First-principles data

- indium gallium zinc oxide (InGaZnO4) (P2/m, no. 10), vanadium incorporated on the gallium sublattice, Ga and Zn ordered in rows, charge 0, spin 1, about Cs symmetry, nucleus: In with 6 O at 2.15 to 2.21 Å, 3.63 Å from the atom with the most spin, mean of 2 alike: hybrid DFT (HSE06) (remark: the isotropic part lacks core polarization) smallest-magnitude principal value of the ¹¹⁵In hyperfine tensor 24.6 MHz, intermediate-magnitude principal value of the ¹¹⁵In hyperfine tensor 24.8 MHz, ¹¹⁵In hyperfine A-tensor eigenvalue with the largest absolute value 27.7 MHz
- interstitial O2 molecule in a-InGaZnO of composition In:Ga:Zn = 3:1:1, Fermi level at the conduction band minimum, against O2 gas: hybrid DFT (HSE06) (remark: a learned potential made the glass; not checked against measurements, and a related check on crystals missed; without dispersion) SD of E_f over sites next to voids (q = -2) 0.36 eV
- vapor-phase conversion of WBr5 and SiH(CH3)3 into WHBr4 and SiBr(CH3)3 by exchange of ligands: ωB97X-D3(BJ) activation entropy ΔS‡ at 298 K and 1 bar for the doublet pathway from isolated reactants -184.2 J/(mol K), zero-point energy correction to the activation enthalpy from separated reactants (doublet pathway) 4.3 kJ/mol
- zinc-blende SiGe, migration of the vanadium interstitial, an ordered alloy, path: the lowest for long-range travel, charge 0: DFT (r2SCAN) (remark: a change of spin could lower the barrier; not checked against measurements) migration barrier 1.33 eV, activation volume for migration (positive when the barrier increases with pressure) 12.4 Å3, strain derivative of the migration barrier for biaxial strain in the (001) plane (tensile positive), minimum over orientations -99 meV/%, maximum ∂Em/∂ε_biax over orientations, (001) plane, tensile strain positive -69 meV/%, min. dE_m/dε over orientations (uniaxial stress ∥ [110], tensile ε > 0) -64 meV/%, maximum strain derivative of the migration barrier over orientations, uniaxial stress along [110] (tensile strain positive) -8 meV/%
- ferroelectric orthorhombic HfO2, lanthanum incorporated on the hafnium sublattice neighboring fluorine incorporated on the oxygen sublattice (La(Hf)–F(O)), charge -1, spin 1/2, on the O site with 3 Hf at a mean 2.10 Å, about C1 symmetry, nucleus: Hf with 7 O at 2.06 to 2.22 Å, 3.36 Å from the atom with the most spin: DD-PBE0 on HSE06 geometries (remark: hardly checked against measurements for such a metal; this charge is never the stable one; the electron may be partly the host's own; the orbital term is left out, and may be large; the isotropic part lacks core polarization) Hf-177 isotropic HFCC 29.4 MHz, ¹⁷⁷Hf anisotropic hyperfine parameter b (A∥ = a + 2b) -0.92 MHz
- HCOOH* → HCOO* + H* on Ru(0001) already carrying 2.9 × 10¹⁴ CH2CHCH2/cm², 1.02 nm² cell: RPBE//rev-vdW-DF2 (remark: any barrier to entering the layer is left out) apparent activation energy relative to the gas-phase reactant 0.18 eV
- free-standing ZrO2 slab (parent phase: polar orthorhombic Pca21, orientation: (111), cation layers: 6), polar axis c, with 1 × (OH⁻ added on the positive face and H⁺ added on the negative face), doped with 2 Y for Zr and 1 O vacancy per 46 Å² cell, dopants in the outermost cation layer at the polarization's positive face: r²SCAN on r²SCAN+rVV10 geometries (remark: not checked against measurements; includes a lasting rearrangement of the host) dissolution energy of bixbyite Y2O3 with displaced host cations forming monoclinic ZrO2 -0.776 eV per Y
- tantalum carbide (TaC) (Fm-3m, no. 225), calcium incorporated on the tantalum sublattice (Ca(Ta)), rich limits set by the pure elements or spontaneous vacancies, ignoring other compounds: optB86b-vdW on r²SCAN geometries (remark: not checked against measurements) dissolution energy of Ca from bulk Ca (Ta-rich) 0.78 eV, dissolution energy of Ca from bulk Ca (C-rich) 0.19 eV
- Q³ α-cristobalite SiO2(101) surface (4.9 SiOH nm⁻²), band of the Si-O stretch of OH bonded to La and Si (mixed with the Si-O stretch of OH bonded to Si; one mode per cell) at the reacting site before the step La-O-H* + HfCl4 → La-O-HfCl3* + HCl (earlier: LaCp3 binds at O-H and loses Cp as CpH, then H2O replaces the grafted group's Cp with OH, releasing CpH (twice)), 1.6 nm² cell: rev-vdW-DF2 (remark: such values missed their lab check in r2SCAN+rVV10; other bonds also changed, which the equation doesn't show) vibrational frequency in the harmonic approximation 860 cm-1
- single O adatom on clean TiC(100): r²SCAN+rVV10 nearest-neighbor C distance at the lowest-energy site 1.36 Å, height above the topmost atom of the clean surface at the most stable adsorption site 1.15 Å, Bader charge in the most favourable adsorption site -1.15 e, absolute Hirshfeld spin moment of the adatom at its most stable site 0.00 μB
- Si(100)-(2×1), with one NH2 and one H on each dimer, and every NH2 on the same side of the row, band of the symmetric N-H stretch of NH2 bonded to Si (the lower in wavenumber of 2 such; one mode per cell) at the reacting site after the step N-H* + MoO2Cl2 → N-MoO2Cl* + HCl, 1.2 nm² cell: DFT-PBEsol (remark: not checked against measurements; the product may have lower forms) IR intensity per cell with the field normal to the surface 2.6 km/mol
- nickel silicide (Ni2Si) (Pnma, no. 62), vacancy-assisted rhodium migration, on Ni's site, paired with a vacancy of Ni, axes b < a < c, rich limits set by the pure elements or spontaneous vacancies, ignoring other compounds: PBEsol on r²SCAN geometries (remark: the same calculation in r2SCAN missed its lab check; diffusion in real samples may be far faster) diffusion activation energy at the equilibrium vacancy concentration under Ni-rich conditions 2.44 eV, diffusion activation energy at the equilibrium vacancy concentration under Si-rich conditions 1.51 eV
- MgCl2(10-14), ligand transfer Cl* + Sn(acac)2 → acac* + SnCl(acac), which hands acac to a top Mg atom (originally bonded to 5 Cl), 1.56 nm² cell: HSE06-D3(BJ)//r²SCAN+rVV10 (remark: not checked against measurements) energy of the deepest well located, relative to the separated reactants -1.94 eV, ΔE_rxn from the most strongly bound state found to the separated products 1.28 eV
- H2O2* → OOH* + H* on Rh(111) already carrying 9.9 × 10¹⁴ CO/cm², 1.01 nm² cell: rev-vdW-DF2 (remark: this method missed its lab check on clean surfaces' barriers; the clean surface's value is doubtful) change in transition-state energy from the clean surface, with both energies relative to the gas 0.51 eV
- BaF2(111) surface, reaction Ba* + 2 F* + HCOOH(g) → Ba vacancy + BaF(HCOO)(g) + HF(g) at a top Ba atom (originally bonded to 7 F), 1.48 nm² cell: RPBE//r²SCAN+rVV10 (remark: r2SCAN+rVV10 missed its lab check on which materials etch) energy change of the overall reaction per etched atom 4.17 eV
- a single Sb adatom on Pd(111): DFT-PBEsol nearest Pd neighbor distance in the transition-state geometry of the most favorable hop 2.46 Å, adatom height at the transition state of the easiest hop, relative to the clean surface's outermost atom 1.88 Å, net Bader charge at the saddle point of the lowest-energy hopping path 0.60 e, Hirshfeld spin moment (absolute value) of the diffusing adatom at the top of the lowest hopping barrier 0.00 μB